DFT results

crystal	case	functional	remark	result
the gas-phase reaction Mo(CO)5 + SiF(OH)(OSiH3)2 → MoH(OSiF(OSiH3)2)(CO)5	second reactant: a molecular model of a silanol beside a fluoride; surface modeled: silica	ωB97M-V//ωB97X-D3(BJ)	not checked against measurements	activation enthalpy at 298 K (from separated reactants, singlet path) 62.6 kJ/mol
gas-phase ligand-exchange reaction WF$_6$ + SiCl$_4$ → WClF$_5$ + SiCl$_3$F	-	PBE0-D3(BJ)//ωB97X-D3(BJ)	not checked against measurements	activation enthalpy at 298 K (from separated reactants, singlet path) 137.6 kJ/mol
gas-phase reaction InH3 + HF → InH2F + H2	-	r2SCAN-D4//PBE0-D3(BJ)	not checked against measurements; the barrier from the reactants' complex may be much higher	activation enthalpy at 298 K (one step, from separated reactants) -11.1 kJ/mol
gas-phase reaction Ge(NEtMe)4 + NH3 → Ge(NH2)(NEtMe)3 + HNEtMe	-	r2SCAN-D4//PBE0-D3(BJ)	not checked against measurements; the barrier from the reactants' complex may be much higher	activation enthalpy at 298 K (one step, from separated reactants) 116.4 kJ/mol
gas-phase reaction Hf(N(CH3)2)4 + SiH3NHSiH3 → Hf(N(SiH3)2)(N(CH3)2)3 + HN(CH3)2	second reactant: a molecular model of an imide bridge; surface modeled: silicon nitride	PW6B95-D3(BJ)//ωB97X-D3(BJ)	not checked against measurements	activation enthalpy at 298 K (from separated reactants, singlet path) -13.7 kJ/mol
gas-phase reaction PdCp(allyl) + NH3 → Pd(allyl)(NH2) + CpH	-	PBE0-D3(BJ)	not checked against measurements; the saddle lies below the separated products; the barrier from the reactants' complex may be much higher	activation enthalpy at 298 K (one step, from separated reactants) 73.5 kJ/mol; activation entropy at 298 K and 1 bar (one step, from separated reactants) -153 J/(mol K)
the gas-phase reaction Zr(NHtBu)(OMe)3 → Zr(NH2)(OMe)3 + Me2C=CH2	-	CCSD(T)//PBE0-D3(BJ)	not checked against measurements	activation enthalpy at 298 K (one step) 289.6 kJ/mol
protonolysis reaction Al(CH$_3$)$_2$Cl(g) + HCOOH(g) → Al(HCOO)(CH$_3$)$_2$(g) + HCl(g)	-	PBE0-D3(BJ)//ωB97X-D3(BJ)	the same calculation in ωB97M-V missed its lab check on activation energies	activation enthalpy at 298 K (from separated reactants, singlet path) -18.6 kJ/mol
gas-phase reaction Zr(NEt2)4 + H2O → Zr(NEt2)3(OH) + HNEt2	-	ωB97M(2)//PBE0-D3(BJ)	not checked against measurements; the reactants first form a complex; the barrier from the reactants' complex may be much higher	activation enthalpy at 298 K (one step, from separated reactants) -20.2 kJ/mol
gas-phase ligand-exchange reaction In(CH$_3$)$_3$ + SiCl$_4$ → In(CH$_3$)$_2$Cl + SiCl$_3$CH$_3$	-	CCSD(T)//ωB97X-D3(BJ)	not checked against measurements; its basis overbinds saddles with such heavy atoms, so the barrier is probably too low	activation enthalpy at 298 K (from separated reactants, singlet path) 92.1 kJ/mol
gas-phase reaction SnH3(NCO) → SnH2 + HNCO	-	PBE0-D3(BJ)	not checked against measurements	activation enthalpy at 298 K (one step) 202.2 kJ/mol; activation entropy at 298 K and 1 bar (one step) 0 J/(mol K)
gas-phase reaction Al(dmap)(CH3)2 → Al(CH3N(CH3)CH2CH(CH2)O)(CH3) + CH4	dmap: 1-dimethylamino-2-propoxide	r2SCAN+rVV10//PBE0-D3(BJ)	the same calculation in ωB97M-V missed its lab check on main-group barriers	activation enthalpy at 298 K (one step) 258.4 kJ/mol
gas-phase reaction ReO3Me + H2O → ReO3(OH) + CH4	-	r2SCAN-D4//PBE0-D3(BJ)	not checked against measurements; the barrier from the reactants' complex may be much higher	activation enthalpy at 298 K (one step, from separated reactants) 122.6 kJ/mol
gas-phase reaction In(OEt) → In(OH) + C2H4	-	PBE0-D3(BJ)	not checked against measurements	activation enthalpy at 298 K (one step) 249.9 kJ/mol; activation entropy at 298 K and 1 bar (one step) 3 J/(mol K)
gas-phase reaction AlHMe2 + HF → AlMe2F + H2	-	r2SCAN-D4//ωB97M-V	not checked against measurements; the reactants first form a complex; the barrier from the reactants' complex may be much higher	activation enthalpy at 298 K (one step, from separated reactants) -55.2 kJ/mol
gas-phase reaction WF6 + cyclo[OSiH2OSiH2OSiH2OSiH2] → W(OSiH2OSiH2OSiH2OSiH2F)F5	second reactant: a molecular model of a siloxane ring of four Si; surface modeled: silica	PBE0-D3(BJ)//ωB97X-D3(BJ)	not checked against measurements; part of the path wasn't followed, so the barrier may be higher	activation enthalpy at 298 K (from separated reactants, singlet path) 78.1 kJ/mol